DFT results

crystal	theory	remark	phonon-limited resistivity at 673 K (along a) [μΩ cm]	phonon-limited resistivity at 673 K (along c) [μΩ cm]	phonon-limited resistivity at 673 K (averaged over directions) [μΩ cm]
alpha-WB	r2SCAN with spin–orbit coupling + Boltzmann transport	the same calculation in r2SCAN missed its lab check	36.6	53.5	40.9